Compound  Space group  Functional  Number of electrons in occupied 5d states per Lu atom  Centre of gravity of the occupied Lu 5d states with respect to the top of the valence band [eV]  Number of electrons in occupied 4f states per Lu atom  Centre of gravity of the occupied Lu 4f states with respect to the top of the valence band [eV]  Number of electrons in occupied 2p states per O atom  Centre of gravity of the occupied O 2p states with respect to the top of the valence band [eV]
ordered LuOI0.5Cl0.5  C2/m, #12  r²SCAN+rVV10  1.3  -3.27  14  -2.83  4.9  -3.08